First-principles data

Compound	Symmetry	Method	Mean Bader basin volume (Fe) [Å³]	Mean Bader basin volume (Co) [Å³]	Mean Bader basin volume (Ir) [Å³]
FeCoIr	I4mm	r²SCAN	9.9	10.7	17.3